First-principles data

Compound & Space group & System & Method & Remark & Total spin-up minus spin-down population of the F atoms [electrons] & Total spin-up minus spin-down population of the Hf atoms [electrons] & Total spin-up minus spin-down population of the La atoms [electrons] & Total spin-up minus spin-down population of the O atoms [electrons] \\
\hline
o-hafnium oxide & No. 29 & pair made of La incorporated on the Hf sublattice and F incorporated on the O sublattice, net charge +1, electron spin 1/2, host O site with 3 bonds to Hf averaging 2.10 Å, symmetry close to C1 & DD-PBE0 on HSE06 geometries & a lower, rearranged state exists; the electron may be partly the host's own & 0.00 & -0.02 & 0.03 & 0.99 \\